## HfTiIr2Co2Ga2 (No. 115)
PET-OMat-S (machine-learned potential) results
min. optical phonon freq. at Γ (imag. as negative): 93.05 1/cm

## PbGe2F6 (C2/m)
PBEsol results
volume per atom: 16.8 Å3/atom

## La2Au6Si (No. 164)
r2SCAN results
average DOS within approximately ±0.2 eV of the Fermi level: 0.463 states/eV per atom

## MgCdSe2 (No. 115)
r2SCAN results
hole effective mass (harmonic mean over directions): 0.445 m_0
G_VRH: 16.45 GPa
E_Hill: 44.56 GPa
elastic constant C11: 78.58 GPa
elastic constant C12: 30.58 GPa

## Y2ZnSnO6 (No. 12), on the lattice of Y2ZnPtO6
PBEsol results
computed minimum direct band gap: 2.766 eV

## Sn2MgO3 (No. 31), +2% biaxial strain in the (001) plane
HSE06 results
energy at which optical absorption first reaches 10 per micrometre: 2.486 eV
reflectance R at λ = 589 nm: 19.84 %
Im(ñ) at 589 nm: 0.002
refractive index n (λ = 193 nm): 1.686
Im(ñ) at 193 nm: 0.873

## CuFe2Si (No. 225)
BEEF-vdW results
elastic constant C12: 174.8 GPa
elastic constant C44: 121.2 GPa
maximum spin magnetic moment on a single atom: 1.297 μ_B
Voigt-Reuss-Hill Poisson ratio ν_VRH: 0.357
polycrystalline P-wave velocity: 5.934 km/s
transverse elastic wave velocity in the polycrystal: 2.798 km/s

## V6C3O (No. 146)
GFN1-xTB (tight binding) results
bulk modulus B0: 158 GPa